clean ruthenium (0001) versus OH-terminated amorphous HfO2 (6.7 OH/nm²), initial uptake of tetrakis(tert-butoxo)hafnium after the inhibitor 3-hexyne (100 Pa; a full layer wherever it stays), at 10 Pa precursor
functional: transition-state theory on r²SCAN+rVV10 (no better than guessing on published processes)
remark: this method missed its lab check on sticking probabilities; first steps on ideal surfaces, not a film's selectivity; one patch of a glass that a learned potential made; this approach missed its lab check on selectivity; uptake on Ru(0001) is rough
log10 of the relative uptake rate on Ru(0001) versus HfO2 at 150 °C: -24.3
log10 of the relative uptake rate on Ru(0001) versus HfO2 at 250 °C: -21.5
log10 of the relative uptake rate on Ru(0001) versus HfO2 at 350 °C: -19.6